CuAl$_2$ (copper dialuminide) (I4/mcm), antimony substituting for aluminum by DFT (r2SCAN) → relaxation volume (192-site supercell) 10.5 Å³, distance from the defect atom to the nearest Cu atom 2.64 Å, displacement of the Sb defect atom from the center of its site 0.13 Å
clean TiN(100), reaction Ru(tmm)(CO)3 → Ru(tmm)(CO)2* + CO* (Ru(tmm)(CO)3 = tricarbonyl(trimethylenemethane)ruthenium) at a full inhibitor layer of N,N-dimethylaniline (bound by PhNMe2 → C8H10N* + ½ H2; 2.2 per nm²), cell footprint 1.78 nm² by r²SCAN+rVV10 (remark: not checked against measurements) → transition-state energy (relative to the separated reactants) 1.38 eV, shift of the transition-state energy by the inhibitor (inhibited less uninhibited surface, each at its best site) 2.15 eV, reaction energy (from the separated reactants to the adsorbed products) 0.76 eV